Compound  Theory  Unrelaxed work of separation W_sep [J/m²]  Vertical distance between the monolayer and the surface [Å]  WF of the contact [eV]  Vacuum level shift on adding the 2D layer [eV]
Os(0001)–ML HfS2 interface  r2SCAN+rVV10  1.36  2.28  5.46  -0.333